Computed values

With r²SCAN+rVV10, we obtain for C2H18N18 (P-1) an electric field gradient V$_{zz}$ at C of -0.63 ×10²¹ V/m² and an asymmetry parameter of the electric field gradient at C of 0.81. With r2SCAN, we obtain for RbAgGeF6 (P312) an electric field gradient V$_{zz}$ at Rb of -1.00 ×10²¹ V/m², an asymmetry parameter of the electric field gradient at Rb of 0.00, a Rb NQCC (absolute value) of 3.24 MHz, a highest pure quadrupole resonance frequency of rubidium of 1.62 MHz, an electric field gradient V$_{zz}$ at Ag of 6.41 ×10²¹ V/m² and an asymmetry parameter of the electric field gradient at Ag of 0.00. With r2SCAN, we obtain for Zr2RhGe2 (C2/m) an electric field gradient V$_{zz}$ at Rh of 4.64 ×10²¹ V/m² and an asymmetry parameter of the electric field gradient at Rh of 0.30. Calculations on Pd$_2$Cu$_4$Au$_5$ (P$\bar{1}$) with r2SCAN yield an electric field gradient V$_{zz}$ at Pd of -1.14 ×10²¹ V/m², an asymmetry parameter of the electric field gradient at Pd of 0.87, a Pd NQCC (absolute value) of 18.1 MHz and a highest pure quadrupole resonance frequency of palladium of 4.90 MHz. Calculations on C$_{15}$H$_{23}$NO (C2) with r²SCAN+rVV10 yield an electric field gradient V$_{zz}$ at O of -17.0 ×10²¹ V/m², an asymmetry parameter of the electric field gradient at O of 0.85, an O NQCC (absolute value) of 10.5 MHz, a highest pure quadrupole resonance frequency of oxygen of 2.86 MHz, an electric field gradient V$_{zz}$ at N of -8.67 ×10²¹ V/m² and an asymmetry parameter of the electric field gradient at N of 0.69. With r²SCAN+rVV10, we obtain for C$_{10}$H$_{10}$Br$_2$Cl$_6$N$_2$Sn (P2$_1$/c) an electric field gradient V$_{zz}$ at Br of 82.1 ×10²¹ V/m², an asymmetry parameter of the electric field gradient at Br of 0.15, a Br NQCC (absolute value) of 613 MHz and a highest pure quadrupole resonance frequency of bromine of 308 MHz. With r²SCAN+rVV10, we obtain for Cs$_2$BaCu$_2$Cl$_6$ (C2/m) an electric field gradient V$_{zz}$ at Cs of 1.87 ×10²¹ V/m², an asymmetry parameter of the electric field gradient at Cs of 0.21, a Cs NQCC (absolute value) of 0.155 MHz, a highest pure quadrupole resonance frequency of cesium of 0.033 MHz, an electric field gradient V$_{zz}$ at Ba of -7.05 ×10²¹ V/m² and an asymmetry parameter of the electric field gradient at Ba of 0.02. Calculations on RbKSnS3 (P-1) with r²SCAN+rVV10 yield an electric field gradient V$_{zz}$ at Rb of -2.79 ×10²¹ V/m², an asymmetry parameter of the electric field gradient at Rb of 0.86, a Rb NQCC (absolute value) of 8.99 MHz, a highest pure quadrupole resonance frequency of rubidium of 5.02 MHz, an electric field gradient V$_{zz}$ at K of 0.87 ×10²¹ V/m² and an asymmetry parameter of the electric field gradient at K of 0.29. Calculations on Na2Cu(SO4)2·2H2O (P21/c) with r²SCAN+U yield an electric field gradient V$_{zz}$ at Na of -0.64 ×10²¹ V/m², an asymmetry parameter of the electric field gradient at Na of 0.77, a Na NQCC (absolute value) of 1.61 MHz, a highest pure quadrupole resonance frequency of sodium of 0.883 MHz, an electric field gradient V$_{zz}$ at Cu of -19.2 ×10²¹ V/m² and an asymmetry parameter of the electric field gradient at Cu of 0.14. Calculations on NaLiReCl6 (P-31c) with r2SCAN yield an electric field gradient V$_{zz}$ at Cl of 15.1 ×10²¹ V/m², an asymmetry parameter of the electric field gradient at Cl of 0.26, a Cl NQCC (absolute value) of 29.8 MHz and a highest pure quadrupole resonance frequency of chlorine of 15.1 MHz. With r²SCAN+U, we obtain for Ag$_6$NiF$_8$ (R$\bar{3}$) an electric field gradient V$_{zz}$ at Ag of -5.78 ×10²¹ V/m², an asymmetry parameter of the electric field gradient at Ag of 0.97, an electric field gradient V$_{zz}$ at Ni of -0.032 ×10²¹ V/m², an asymmetry parameter of the electric field gradient at Ni of 0.00, a Ni NQCC (absolute value) of 0.126 MHz and a highest pure quadrupole resonance frequency of nickel of 0.063 MHz. With r²SCAN+rVV10, we obtain for RbBaAs$_3$ (C2/m) an electric field gradient V$_{zz}$ at Rb of -2.70 ×10²¹ V/m², an asymmetry parameter of the electric field gradient at Rb of 0.64, a Rb NQCC (absolute value) of 8.72 MHz, a highest pure quadrupole resonance frequency of rubidium of 4.65 MHz, an electric field gradient V$_{zz}$ at Ba of 6.11 ×10²¹ V/m² and an asymmetry parameter of the electric field gradient at Ba of 0.40.